DFT results

Cs₃RbGa₄H₄ in Pm, monoclinic; DFT (LDA) (remark: doubtful: it includes the strain energy of another functional's geometry); energy of formation -0.2 eV per atom
PtTa₂O₆ in P4₂/mnm, tetragonal; rSCAN (remark: doubtful: it includes the strain energy of another functional's geometry); energy of formation -2.3 eV per atom
V₅Si in Cmmm, orthorhombic, -1% biaxial strain in the (001) plane; DFT-r2SCAN; density of states within about 0.2 eV of the Fermi level 0.883 states/eV per atom; energy relative to the unstrained cell 2.209 meV/atom; mean in-plane stress, positive in tension -2.318 GPa
Hf₂ZrNi₄Ge₂Si₂ in Immm, orthorhombic; BEEF-vdW; density of states within about 0.4 eV of the Fermi level 0.395 states/eV per atom